Relaxed structures from a DFT study of the gas-phase protolysis CoCl2 + (CH3)2NNH2 → Co(CH3N(CH3)NH)Cl + HCl

They can include metastable forms and fragments. Learned potentials proposed many of the starting structures.

A free molecule (2 C, 1 Cl, 1 Co, 7 H and 2 N atoms, quartet), relaxed in ωB97X-D3(BJ):
13
pbc="F F F"
Co 1.244 1.72 0.425
C -1.062 -0.431 0.959
H -0.723 -1.329 1.497
H -1.289 0.362 1.683
H -1.984 -0.67 0.396
N -0.005 0.03 0.058
C 0.371 -0.978 -0.928
H -0.481 -1.212 -1.597
H 1.207 -0.603 -1.534
H 0.684 -1.901 -0.418
N -0.264 1.317 -0.496
H -0.743 1.284 -1.389
Cl 3.046 2.412 1.345

A free molecule (2 C, 1 Cl, 1 Co, 7 H and 2 N atoms, doublet), relaxed in ωB97X-D3(BJ):
13
pbc="F F F"
Co -1.432 -1.149 -0.535
C 1.194 -0.458 0.451
H 1.098 -1.489 0.815
H 1.661 0.175 1.225
H 1.823 -0.458 -0.451
N -0.135 0.059 0.108
C -0.107 1.41 -0.465
H 0.464 1.389 -1.404
H 0.36 2.112 0.245
H -1.137 1.726 -0.663
N -1.179 -0.149 1.012
H -0.827 -0.677 1.809
Cl -1.782 -2.49 -2.146

The reactants' complex (2 C, 2 Cl, 1 Co, 8 H and 2 N atoms, quartet), relaxed in ωB97X-D3(BJ):
15
pbc="F F F"
Co -0.936 1.09 1.412
Cl -2.706 1.964 0.546
Cl 0.091 0.42 3.215
C -0.163 0.585 -1.399
H 0.074 1.655 -1.437
H -1.231 0.443 -1.605
H 0.441 0.049 -2.153
N 0.142 0.078 -0.051
C -0.186 -1.357 0.062
H 0.395 -1.943 -0.673
H 0.049 -1.697 1.079
H -1.259 -1.5 -0.129
N 1.522 0.346 0.225
H 1.67 0.173 1.216
H 2.097 -0.307 -0.308
